DFT results

Crystal, Symmetry, System, Method, Remark, Result
FeIr2Rh, I-4m2, at 4 GPa, SevenNet-l3i5 (machine-learned potential), without LO-TO splitting, highest Γ-point phonon frequency 184 cm^-1
YRhNiB₂C, I4̄m2, -, N12, -, enthalpy of formation -0.64 eV per atom
Zn₂PbGeP₄, I4̄, -, HSE06, -, calculated bandgap 1.23 eV
intermetallic VWIrCu, Pmmm, -, MS0, -, density of electronic states g(E) within roughly 0.2 eV on either side of the Fermi level 0.539 states/eV per atom; Fermi velocity averaged over the Fermi surface 4.852 10⁵ m/s
cesium potassium mercury selenide (CsKHgSe₂), I4̄m2, -, PBEsol, -, G_VRH 4.73 GPa; aggregate Young's modulus Y (VRH) 12.99 GPa; C11 33.37 GPa; C12 19.00 GPa; C13 10.30 GPa; C33 18.85 GPa
zirconium copper arsenide (Zr₂CuAs₄), P4̄m2, (001) in-plane biaxial strain of -1.5%, r2SCAN, -, a-axis lattice constant 3.709 Å; c lattice constant 9.325 Å; crystallographic density Dx 7.064 g/cm3; mean nearest-neighbor separation 2.576 Å; minimum distance from Cu to its nearest neighbors 2.391 Å; longest Cu–neighbour distance in the first coordination sphere 2.391 Å
BaSb₂Te₄, R3̄m, -, rVV10, -, G_VRH 18.77 GPa; aggregate Young's modulus Y (VRH) 47.56 GPa; C11 60.37 GPa; C12 16.83 GPa; C13 25.91 GPa
radium strontium selenide (RaSr₂Se₃), P3̄m1, (112̄0) in-plane biaxial strain of +2%, r2SCAN, -, ΔE vs. the undeformed cell 6.525 meV/atom; mean in-plane normal stress in the tension-positive convention 1.517 GPa